{"formula": "ordered Ba0.5Sr0.5O", "sg": "Cmmm, orthorhombic", "xc": "AM05", "remark": "doubtful: the cell and its end members may not have kept one structure", "energy of mixing ΔE_mix (reference states: BaO and SrO, both in space group P42/mnm) [meV per atom]": 5.997}